According to PBEsol, LaIr3Zn2 (P6/mmm) has a DOS within ~0.4 eV of EF of 0.848 states/eV per atom.
According to HSEsol, a Cd_Ag center in AgPt₄Ca (F4̄3m) (sublattice concentration 1/8) (remark: doubtful) has a DOS within ~0.4 eV of EF of 0.360 states/eV per atom.
According to LDA, CaRuGa2 (R-3m) has a DOS within ~0.4 eV of EF of 0.491 states/eV per atom.
At the optB86b-vdW level, a Bi_Na center in bcc Na (sublattice concentration 1/32) (remark: doubtful: the k-mesh, or the interpolation on it, may be too coarse) shows a DOS within ~0.4 eV of EF of 0.493 states/eV per atom.
At the PBEsol level, a Fe_Mn center (15-fold site) in Mn₅Si₃ (P6₃/mcm) (sublattice concentration 1/20) shows a DOS within ~0.4 eV of EF of 1.159 states/eV per atom.
At the LDA level, a Re_Mo center in Ni₅Mo (F4̄3m) (sublattice concentration 1/4) shows a DOS within ~0.4 eV of EF of 1.069 states/eV per atom.
According to r2SCAN, ordered Ta₀.₅Nb₀.₅W₃ (Pmmm) has a DOS within ~0.4 eV of EF of 0.410 states/eV per atom.
At the r2SCAN+D3(BJ)-ATM level, Y6Li2Cu10Sn3Ge9 (P1) (close pair) shows a DOS within ~0.4 eV of EF of 0.303 states/eV per atom and a pair interaction energy (negative = attractive) of -0.077 eV.
At the r2SCAN+D3(BJ) level, WNb₂TaS₈ (R3m) shows a DOS within ~0.4 eV of EF of 0.507 states/eV per atom.
At the HSE06 level, a Co_Ir center in IrTi₂Si₂ (P4/mbm) (sublattice concentration 1/8) shows a DOS within ~0.4 eV of EF of 0.288 states/eV per atom.
According to BEEF-vdW, a V_Ti⁰ center (6-fold site) in Al₆Ti₇ (R3̄m) (52-atom supercell) has a DOS within ~0.4 eV of EF of 0.872 states/eV per atom.
At the r2SCAN level, a Cd_Ga center in GaCu₂AgS₄ (Pmn2₁) (sublattice concentration 1/4) shows a DOS within ~0.4 eV of EF of 0.666 states/eV per atom.
At the r2SCAN level, a Te_Bi⁰ center (site 2 of 2) in Bi₅Ba₈Te (I4̄) (28-atom supercell) (remark: doubtful: the average over energy may be far from the value at the Fermi level itself, and can even change the other way) shows a DOS within ~0.4 eV of EF of 0.574 states/eV per atom.
According to PBEsol, Bi₂GaHf₆ (P6̄2m) has a DOS within ~0.4 eV of EF of 0.409 states/eV per atom.
According to HSE06, BiCu₄P₁₀ (R3m) has a DOS within ~0.4 eV of EF of 0.150 states/eV per atom.
At the HSE12s level, Ta2Nb3Te4 (Cm) shows a DOS within ~0.4 eV of EF of 0.453 states/eV per atom.